Within r2SCAN meta-GGA, Th2Rh2Pt4Ga in C2/m is found to have a density of 15.17 g/cm3, a crystal binding energy relative to isolated atoms of 6.40 eV/atom and a DOS(EF) of 0.44 per eV per atom. monoclinic AlCuGeP₄Si in Pc was studied in r2SCAN meta-GGA, where its density equals 3.45 g/cm3, its energy above the convex hull of competing phases equals 12 meV atom⁻¹ and its crystal binding energy relative to isolated atoms equals 4.04 eV/atom. Within r2SCAN meta-GGA, rhombohedral Ca₃Ni₁₃Sr in R3m is found to have a density of 6.26 g/cm3, an energy above the convex hull of competing phases of 93 meV atom⁻¹, a crystal binding energy relative to isolated atoms of 4.03 eV/atom and a DOS(EF) of 0.72 per eV per atom. monoclinic I₂La₃PSi in P2₁/m was studied in r2SCAN+rVV10, where its density equals 5.01 g/cm3, its energy above the convex hull of competing phases equals 43 meV atom⁻¹ and its crystal binding energy relative to isolated atoms equals 4.91 eV/atom.